Q: What does DFT-r2SCAN give for Rh2 Sb1 Te3 (space group Pm)?
A: The cell volume per atom is 23.7 Å³ per atom.